Calculated properties

At the r²SCAN+rVV10 shifted to the HSE06 gap level, Nb3SIBr6 (P3m1, #156) shows a calculated absorption onset relative to the band gap of 0.00 eV, a photon energy hν at the 10 per micron onset of direct absorption of 1.85 eV, an α_dir(589 nm) of 9.0 per μm and a η_max of an ideal 0.5 μm thick solar cell (direct transitions only) of 30.5 %. At the r²SCAN level, MnLaGe3 (Cmmm, #65) shows an avg. Bader vol. (La) of 22.7 Å³, an avg. Bader vol. (Mn) of 13.9 Å³ and an avg. Bader vol. (Ge) of 23.0 Å³. At the r²SCAN level, Sn3In8Ba3 (Immm, #71) shows a resistivity–mean free path product along the worst axis of 33.7 ×10⁻¹⁶ Ω m². According to r²SCAN+rVV10, HgGaAlTe4 (I-4) has an Al quadrupolar coupling constant CQ (absolute value) of 1.46 MHz, a highest Al NQR frequency of 0.438 MHz, a zz component of the Te electric-field-gradient tensor in its principal axis system of -24.8 ×10²¹ V/m² and an electric field gradient asymmetry η at the tellurium nucleus of 0.56. At the r²SCAN level, In7AgCa2 (P-4m2, #115) shows a Fermi-level DOS projected onto Ca 3d orbitals (per eV per Ca atom) of 0.18, a Fermi-level DOS projected onto Ag 4d orbitals (per eV per Ag atom) of 0.036, a Fermi-level DOS projected onto In 5s orbitals (per eV per In atom) of 0.041 and a Fermi-level DOS projected onto In 5p orbitals (per eV per In atom) of 0.18. At the r²SCAN+rVV10 level, La2YScSb4 (P2/m) shows an avg. Bader vol. (La) of 23.9 Å³, an avg. Bader vol. (Y) of 16.9 Å³, an avg. Bader vol. (Sc) of 13.1 Å³ and an avg. Bader vol. (Sb) of 42.5 Å³. At the r²SCAN+rVV10 level, C12H16B2CaO6 (P-1, #2) shows a Pugh's ratio B/G of 2.32, a longitudinal wave velocity of 4.16 km s⁻¹, a transverse sound velocity of 2.18 km s⁻¹, a Debye sound velocity vD of 2.43 km s⁻¹, a θ_Debye of 348 K and an amorphous limit of the lattice thermal conductivity of 1.1 W/m-K. According to r²SCAN, Cu3Sc2 (Cmce, #64) has a Sc 3d orbital occupancy per atom of 1.9, a mean energy of the filled scandium 3d states measured from the Fermi level of -1.85 eV, a Cu 3d orbital occupancy per atom of 9.7 and a mean energy of the filled copper 3d states measured from the Fermi level of -3.43 eV. At the r²SCAN+rVV10 level, AuRb5Br4 (I4/mmm, #139) shows a mean atomic volume of 40.1 Å3/atom. At the r²SCAN+rVV10 level, BaAl3Br12 (R3c) shows a calculated band-gap energy of 0.00 eV. According to r²SCAN+rVV10, CaCs3Ge2Br9 (P-3m1, #164) has an avg. Bader vol. (Cs) of 40.1 Å³, an avg. Bader vol. (Ca) of 13.2 Å³, an avg. Bader vol. (Ge) of 16.8 Å³ and an avg. Bader vol. (Br) of 38.8 Å³. At the r²SCAN+rVV10 level, RbCdI3·H2O (Cc, #9) shows a formation energy of -1.09 eV atom⁻¹.